Simulation summary

Within r2SCAN meta-GGA, the (1-10) Cd3Na14Sb4O20 surface (P1, #1) (remark: may be polar) is found to have a specific surface energy of 0.76 J m-2.

the (112) SnBeCuLiS4 surface (I-4, #82) was studied in r2SCAN meta-GGA (remark: may be polar), where its specific surface energy equals 0.69 J m-2.

The (310) surface of NaCa12Sn4SbTe18 (Cm) was studied in r2SCAN meta-GGA, where its specific surface energy equals 0.36 J m-2.

Within r2SCAN+rVV10, the (101) surface of SrY2Ga2O7 (I4/mmm) is found to have a specific surface energy of 1.41 J m-2.

the (111) WYCa5O7F5 surface (P1, #1) was studied in r2SCAN+rVV10, where its specific surface energy equals 0.81 J m-2.

Within r2SCAN meta-GGA, the (100) CaGeWO6 surface (Pna2_1, #33) is found to have a specific surface energy of 1.05 J m-2.

the (110) Mo3Ta2Mg2N8 surface (Cmcm, #63) was studied in r2SCAN meta-GGA, where its specific surface energy equals 2.58 J m-2.

Within r2SCAN meta-GGA, the (411) surface of Na2Ge2O5 (Ima2) (remark: perhaps lowered by a distortion) is found to have a specific surface energy of 0.91 J m-2.

The (100) surface of rock-salt TiN (Fm-3m) was studied in r2SCAN meta-GGA, where its specific surface energy equals 1.52 J m-2.

The (001) surface of LuMo(PO4)3 (P21/c) was studied in r2SCAN meta-GGA (remark: may be polar), where its specific surface energy equals 1.09 J m-2.

Within DFT-LDA, the (10-11) Hf2ScAuN2 surface (P6_3/mmc, #194) is found to have a specific surface energy of 2.01 J m-2.

Within r2SCAN meta-GGA, the (100) half-Heusler RuHfSb surface is found to have a specific surface energy of 1.52 J m-2.

the (0001) BeBaO2 surface (R-3c, #167) was studied in r2SCAN meta-GGA, where its specific surface energy equals 0.68 J m-2.

the (131) ordered TiGe1.5Si0.5 surface (C222_1, #20) was studied in r2SCAN meta-GGA, where its specific surface energy equals 1.44 J m-2.

the (011) copper(II) chromate surface (P2_1/m, #11) was studied in r2SCAN+U+rVV10, where its specific surface energy equals 0.59 J m-2.

Within r2SCAN meta-GGA, the (010) surface of AgBi2TaO4(TeO3)2 (P-1) is found to have a specific surface energy of 0.34 J m-2.